Simulation summary

Task: estimate the r²SCAN on HSE06 geometries result for a Mn_Si center in Si (charge +1, spin 1, about Td symmetry, nucleus: Si with 3 Si at 2.35 Å and 1 Mn at 2.49 Å, 2.49 Å from the atom with the most spin, mean of 4 alike) (remark: may be spin-contaminated).
Answer: Voronoi spin population of the atom -0.199 electrons